## CuAlSnSe4 (space group No. 82)
r2SCAN+rVV10 with HSE06 band edges results
p type limit above valence band: 0.31 eV
n type limit below conduction band: 0.53 eV

## ordered BeSn0.5Ge0.5P2 (space group No. 82)
r2SCAN with HSE06 band edges results
p type limit above valence band: -0.13 eV
n type limit below conduction band: 0.08 eV

## CoBO3 (space group No. 167)
r2SCAN with HSE06 band edges results
remark: only lower bounds
p type limit above valence band: -0.61 eV
n type limit below conduction band: -0.38 eV

## LaBi3Se6 (space group No. 11)
r2SCAN+rVV10 with HSE06 band edges results
p type limit above valence band: 0.37 eV
n type limit below conduction band: 0.27 eV

## thortveitite-type Sc2Si2O7
r2SCAN with HSE06 band edges results
remark: only lower bounds
p type limit above valence band: 1.57 eV
n type limit below conduction band: 0.45 eV

## AgAlTe2 (space group I-42d)
r2SCAN+rVV10 with HSE06 band edges results
p type limit above valence band: -0.21 eV
n type limit below conduction band: 1.10 eV

## BiCuOSe (space group P4/nmm)
r2SCAN with HSE06 band edges results
p type limit above valence band: -0.42 eV
n type limit below conduction band: 0.46 eV

## SrBe3O4 (space group P-62c)
r2SCAN with HSE06 band edges results
remark: only lower bounds
p type limit above valence band: 0.67 eV
n type limit below conduction band: 0.31 eV

## La2GaN3 (space group C2/c)
r2SCAN with HSE06 band edges results
p type limit above valence band: 0.94 eV

## Y3CuGeS7 (space group P63)
r2SCAN with HSE06 band edges results
p type limit above valence band: 0.18 eV
n type limit below conduction band: 0.87 eV

## CuHg2InS4 (space group No. 31)
r2SCAN with HSE06 band edges results
p type limit above valence band: 0.46 eV
n type limit below conduction band: -0.23 eV

## Y3ONS2 (space group No. 12)
r2SCAN with HSE06 band edges results
p type limit above valence band: 1.88 eV
n type limit below conduction band: 0.02 eV